YNb3C3 [P-31m] by r2SCAN => total magnetic moment per atom 0.00 Bohr magnetons per atom